Calculated properties

[r2SCAN+rVV10] bare Ru(0001), tris(acetylacetonato)rhodium adsorbed on a full inhibitor layer of aniline (bound by aniline → C6H6N* + ½ H2; 1.9 per nm²), 1.57 nm² cell: minimum H(molecule)–Ru(surface) distance = 2.60 Å, Δz of the precursor's Rh from the undisturbed layer's top heavy atom, positive above it = 3.9 Å, q_Bader of the adsorbed molecule = -0.06 e
[r2SCAN+rVV10] methylated amorphous SiO2 (a model of SiOCH), with 2.8 Si-CH3 and 1.4 OH per nm², carrying the product of O-H* + Ru(EtCp)(NC4H4) → O-Ru(EtCp)* + pyrrole, H2 adsorbed, 1.45 nm² supercell (remark: one patch of a glass that a learned potential made; the reference surface relaxed to a lower form; the slab may have a lower form): minimum H(molecule)–Ru(surface) distance = 1.72 Å, maximum H-H bond elongation in the molecule upon adsorption = 16 %, q_Bader of the adsorbed molecule = -0.03 e